Simulation summary

[DFT (r2SCAN)] non-crystalline Ga-Zn oxide of metal composition Ga:Zn = 1:2, Ga atom (bonded to 4 O; 3.98 Å from the defect) at an O vacancy (charge +2; the missing O was bonded to 1 Ga and 2 Zn; nearest metals Zn at 1.7 Å, Ga at 2.6 Å, Zn at 3.1 Å, Zn at 3.2 Å and Ga at 3.3 Å) (remark: such values missed their lab check; a learned potential made the glass): ⁷¹Ga quadrupolar coupling constant C_Q = 13.5 MHz, EFG tensor asymmetry = 0.81